Task: estimate the rev-vdW-DF2 result for Mo(C2H5)F adsorbed on the Mo(110) surface (remark: this method missed its lab check).
Answer: formation energy (against Mo(s), CH4(g), HF(g) and H2(g)) 0.08 eV

Q: What does r²SCAN+rVV10 give for ZrO2 in the monoclinic P21/c phase (εxx = εyy = +2% referred to the polar phase's (001) plane, this phase's own lowest-energy orientation)?
A: The monoclinic angle is 99.6 degrees, the volume per cation site is 35.27 Å³ and the mean in-plane stress (positive if tensile) is -0.1 GPa.